First-principles data

formula	system	method	remark	IP − IP_bare (each from the bulk valence band edge and averaged over both faces) [eV]
free-standing (111) slab of nonpolar orthorhombic (Pbcn) HfO2 with 5 cation layers	indexed on a 4.9 × 5.7 × 5.2 Å cell, with 2 × (O replaced by NH) on each face per 48 Å² cell	r2SCAN+rVV10	not checked against measurements; the bare film is only metastable; it may have no barrier to the lower form; sensitive to the arrangement of H; only metastable	-0.94
a free-standing (101) film of 8 cation layers cut from polar orthorhombic (Pca21) Hf0.5Zr0.5O2	polar axis c, Hf and Zr in alternate planes, with 1 × (O replaced by N on the positive face and H⁺ added on the negative face) per 37 Å² cell	r2SCAN+rVV10	not checked against measurements; the bare film is only metastable; sensitive to the arrangement of H	-0.25